Crystal & Theory & Remark & Barrier height for holes going from Ga2AsP to ZnGeP2 [eV] & Barrier height for electrons going from ZnGeP2 to Ga2AsP [eV] \\
\hline
tetragonal Ga2AsP(112) [zincblende (110)]/tetragonal ZnGeP2(110), lattice match 3 & r2SCAN+rVV10 with HSE06 band edges & not checked against measurements & 0.24 & 0.14 \\